Computed values

cubic Pb2 Rh1 in Fm3̄m by HSE06 (remark: without LO-TO splitting) → highest phonon wavenumber at q = 0 (without LO–TO splitting) 129 cm-1
rhombohedral Al2 Co5 in R3̄m by PBEsol (remark: without LO-TO splitting) → highest phonon wavenumber at q = 0 (without LO–TO splitting) 384 cm-1
D019 Zr₃Al by PET-OMAD-S (machine-learned potential) (remark: without LO-TO splitting) → highest phonon wavenumber at q = 0 (without LO–TO splitting) 269 cm-1
BaSeCl in Immm by r2SCAN (remark: without LO-TO splitting) → highest phonon wavenumber at q = 0 (without LO–TO splitting) 270 cm-1
rhombohedral H2 Hf1 Se1 in R3̄m, -3% biaxial strain in the (0001) plane by HSE06+D3 (remark: without LO-TO splitting) → highest phonon wavenumber at q = 0 (without LO–TO splitting) 1555 cm-1
trigonal F2 Hf1 O6 P2 in P3̄m1 by r2SCAN+D3(BJ) (remark: without LO-TO splitting) → highest phonon wavenumber at q = 0 (without LO–TO splitting) 1168 cm-1
orthorhombic Hf3 In1 Ti2 in Cmmm by r2SCAN (remark: without LO-TO splitting) → highest phonon wavenumber at q = 0 (without LO–TO splitting) 232 cm-1
orthorhombic Hf3 Sn2 Ti1 in Fmm2 by PET-OMat-S (machine-learned potential) (remark: without LO-TO splitting) → highest phonon wavenumber at q = 0 (without LO–TO splitting) 259 cm-1
tetragonal Pd3 Pt2 in I4/mmm, +0.5% biaxial strain in the (110) plane by PBEsol (remark: without LO-TO splitting) → highest phonon wavenumber at q = 0 (without LO–TO splitting) 210 cm-1
rhombohedral I2 Pb2 Te1 in R3̄m by LDA (remark: without LO-TO splitting) → highest phonon wavenumber at q = 0 (without LO–TO splitting) 118 cm-1
trigonal Hf1 Nb2 S6 in P3̄1m by rVV10 (remark: without LO-TO splitting) → highest phonon wavenumber at q = 0 (without LO–TO splitting) 348 cm-1
trigonal H2 In2 Sr1 in P3̄m1 by PBEsol (remark: without LO-TO splitting) → highest phonon wavenumber at q = 0 (without LO–TO splitting) 1201 cm-1
trigonal Ir2 Ni1 in P3̄m1, -1% uniaxial strain along [11-20] by HSE06 (remark: without LO-TO splitting) → highest phonon wavenumber at q = 0 (without LO–TO splitting) 262 cm-1
MnV2O4 in Fd-3m by r2SCAN (remark: not the ground state; doubtful: the run may have ended in a false, metastable or unconverged electronic or spin state; without LO-TO splitting) → highest phonon wavenumber at q = 0 (without LO–TO splitting) 654 cm-1
tetragonal As1 Ru2 Si1 Y1 in I4mm by MACE-MPA-0 (machine-learned potential) (remark: without LO-TO splitting) → highest phonon wavenumber at q = 0 (without LO–TO splitting) 341 cm-1
rhombohedral F2 H1 Li1 in R3̄m by r2SCAN (remark: doubtful: two programs disagree under PBEsol; without LO-TO splitting) → highest phonon wavenumber at q = 0 (without LO–TO splitting) 1524 cm-1
BaSrCdP2 in Cmc21, on the lattice of BaSrZnP2 by r2SCAN (remark: without LO-TO splitting) → highest phonon wavenumber at q = 0 (without LO–TO splitting) 283 cm-1
tetragonal Ca1 In1 La2 S1 in P4/mmm by PBEsol (remark: without LO-TO splitting) → highest phonon wavenumber at q = 0 (without LO–TO splitting) 402 cm-1
trigonal I1 La1 Pt1 in P3̄m1, +1.5% biaxial strain in the (0001) plane by rVV10 (remark: without LO-TO splitting) → highest phonon wavenumber at q = 0 (without LO–TO splitting) 158 cm-1
rhombohedral H6 Pd1 Pt1 in R3̄, +1.6% biaxial strain in the (10-10) plane by HSE06 (remark: without LO-TO splitting) → highest phonon wavenumber at q = 0 (without LO–TO splitting) 2126 cm-1
InSeH in P1 by rev-vdW-DF2 (remark: without LO-TO splitting) → highest phonon wavenumber at q = 0 (without LO–TO splitting) 4612 cm-1
tetragonal Ge1 W1 in P4/nmm by r2SCAN (remark: without LO-TO splitting) → highest phonon wavenumber at q = 0 (without LO–TO splitting) 228 cm-1
orthorhombic O4 Ru1 Ta1 in Cmmm by HSE06 (remark: without LO-TO splitting) → highest phonon wavenumber at q = 0 (without LO–TO splitting) 821 cm-1
orthorhombic Hg3 Se1 Te3 Zn1 in Pmm2 by PET-MAD-S 1.6+D3(BJ) (machine-learned potential) (remark: without LO-TO splitting) → highest phonon wavenumber at q = 0 (without LO–TO splitting) 189 cm-1